First-principles data

substitutional F at the O site in low-density amorphous InGaZnO4 (ρ = 5.24 g/cm³), at an O site originally bonded to Ga at 1.81 Å, Ga at 1.85 Å, Zn at 2.01 Å / DD-PBE0 (remark: a learned potential made the glass; not checked against measurements; one site in one model; may include the glass's own relaxation; the ion has left its site, so it's more like an interstitial near a neutral vacancy) / (−1/+1) defect level below the bottom of the conduction band: -0.08 eV